Q: What does r²SCAN-D4//ωB97X-D3(BJ) give for the production of OH⁻ plus PO2 by dissociative attachment of a free electron to vapor-phase PO2(OH) (remark: not checked against measurements)?
A: The thermodynamic threshold (T = 0 K) is 2.72 eV.

Task: estimate the ωB97M-V//ωB97X-D3(BJ) result for the gas-phase EI fragmentation pathway Mo(CO)(PH3) + e⁻ → [Mo(CO)]⁺ + PH3 + 2e⁻ (remark: not checked against measurements; a ground state's spin is unsure; the neutral has a lower form).
Answer: thermodynamic threshold (T = 0 K) 7.15 eV

Task: estimate the PBE0-D3(BJ)//ωB97X-D3(BJ) result for the gas-phase dissociative electron attachment e⁻ + SnCl2(NH2)2 → SnCl2(NH2)⁻ + NH2 (remark: not checked against measurements).
Answer: thermodynamic threshold (T = 0 K) -0.39 eV

Q: What does PBE0-D3(BJ)//ωB97X-D3(BJ) give for the gas-phase dissociative ionization e⁻ + WCp(CO) → W(CO) + Cp⁺ + 2 e⁻ (remark: not checked against measurements; a ground state's spin is unsure)?
A: The thermodynamic threshold (T = 0 K) is 12.77 eV.

Q: What does CCSD(T)//ωB97X-D3(BJ) give for the reaction GeH2(PH3)(g) + e⁻ → GeH2⁻(g) + PH3(g) (remark: not checked against measurements)?
A: The thermodynamic threshold (T = 0 K) is -0.27 eV.

Q: What does ωB97M-V//ωB97X-D3(BJ) give for the gas-phase dissociative ionization e⁻ + SiCl(OMe)2 → SiCl(OMe) + OCH3⁺ (rearranged) + 2 e⁻ (remark: not checked against measurements)?
A: The thermodynamic threshold (T = 0 K) is 9.83 eV.

Q: What does ωB97M-V//ωB97X-D3(BJ) give for the gas-phase ion-pair dissociation e⁻ + Si(O)HBr → SiOBr⁺ + H⁻ + e⁻ (remark: not checked against measurements)?
A: The thermodynamic threshold (T = 0 K) is 11.75 eV.

Q: What does PBE0-D3(BJ)//ωB97X-D3(BJ) give for the gas-phase EI fragmentation pathway TaCl5(NH3) + e⁻ → [TaCl5]⁺ + NH3 + 2e⁻ (remark: not checked against measurements)?
A: The thermodynamic threshold (T = 0 K) is 11.31 eV.

Task: estimate the B2GP-PLYP-D3(BJ)//ωB97X-D3(BJ) result for the gas-phase dissociative electron attachment e⁻ + AsCl2(NHtBu) → AsCl2 + NHtBu⁻ (remark: not checked against measurements).
Answer: thermodynamic threshold (T = 0 K) 2.13 eV

Task: estimate the PBE0-D3(BJ)//ωB97X-D3(BJ) result for the B⁺ + Cl⁻ ion-pair channel in gas-phase electron–BCl collisions (remark: not checked against measurements).
Answer: thermodynamic threshold (T = 0 K) 10.37 eV

Q: What does B2GP-PLYP-D3(BJ)//ωB97X-D3(BJ) give for the gas-phase dissociative electron attachment e⁻ + MeNHNH2 → NH2NHCH2⁻ (as loosely held pieces) + H (parent molecule: methylhydrazine) (remark: not checked against measurements)?
A: The thermodynamic threshold (T = 0 K) is 2.42 eV.

Task: estimate the CCSD(T)//ωB97X-D3(BJ) result for the gas-phase dissociative electron attachment e⁻ + TaMeCl2 → TaMeCl⁻ + Cl (remark: not checked against measurements; a ground state's spin is unsure).
Answer: thermodynamic threshold (T = 0 K) 3.77 eV

Task: estimate the B2GP-PLYP-D3(BJ)//ωB97X-D3(BJ) result for electron-impact cracking of RhF2Cl gas to RhFCl⁺ + F + 2e⁻ (remark: not checked against measurements; a ground state's spin is unsure).
Answer: thermodynamic threshold (T = 0 K) 13.32 eV

Task: estimate the PBE0-D3(BJ)//ωB97X-D3(BJ) result for the gas-phase dissociative ionization e⁻ + nPrCOOH → CH3CH2CH2CO⁺ + OH + 2 e⁻ (parent molecule: butyric acid).
Answer: thermodynamic threshold (T = 0 K) 11.30 eV

Q: What does PBE0-D3(BJ)//ωB97X-D3(BJ) give for the gas-phase dissociative electron attachment e⁻ + TiCpMe2 → TiCpMe + CH3⁻ (remark: not checked against measurements)?
A: The thermodynamic threshold (T = 0 K) is 2.50 eV.

Q: What does CCSD(T)//ωB97X-D3(BJ) give for the gas-phase dissociative ionization e⁻ + BH2(OMe) → BH(OMe) + H⁺ + 2 e⁻ (remark: not checked against measurements)?
A: The thermodynamic threshold (T = 0 K) is 18.04 eV.